Calculated properties

[r2SCAN] SrPd4Ga2 [P42/mnm]: Fermi-level density of states = 0.43 per eV per atom